[PBE] chalcopyrite AgAlTe2, +0.8% biaxial strain in the (001) plane: min. optical phonon freq. at Γ (imag. as negative) = 31.19 cm-1
[PET-MAD-S 1.6 (machine-learned potential)] tetragonal ZrGeSb [P4/nmm, #129], +1.5% shear strain between [100] and [001]: strain-induced change in total energy = 1.353 meV atom⁻¹, shear stress component = 1.300 GPa
[HSE06] HfSSe, 2D slab: calculated minimum direct band gap = 1.515 eV
[PBEsol] trigonal InAlSb2 [P3m1, #156], -1% biaxial strain in the (0001) plane: hole effective mass (harmonic mean over directions) = 0.091 m₀, strain-induced change in total energy = 2.431 meV atom⁻¹, direction-averaged in-plane stress σip (positive for tension) = -1.064 GPa